## gaseous LaCp2, name: bis(cyclopentadienyl)lanthanum
ωB97X-D3(BJ) results
shortest La-C distance (center to ligand): 2.720 Å
longest La-C distance (center to ligand): 2.802 Å
Cp-La-Cp angle: 131 degrees

## gaseous LaCp2Et
PBE0-D3(BJ) results
shortest La-C distance (centre to ligand): 2.484 Å
longest La-C distance (centre to ligand): 2.819 Å
intrinsic atomic orbital charge on the central La: 1.14 e
Bader charge on the central La: 1.86 e

## gaseous La(C5Me5)3
PBE0-D3(BJ) results
shortest La-C distance (centre to ligand): 2.871 Å
longest La-C distance (centre to ligand): 2.935 Å
intrinsic atomic orbital charge on the central La: 1.14 e
Bader charge on the central La: 1.85 e

## gaseous [LaMe3]2
PBE0-D3(BJ) results
shortest La-C distance (centre to ligand): 2.497 Å
longest La-C distance (centre to ligand): 2.720 Å
intrinsic atomic orbital charge on the central La: 1.13 e
Bader charge on the central La: 1.86 e
distance between the two central atoms: 2.871 Å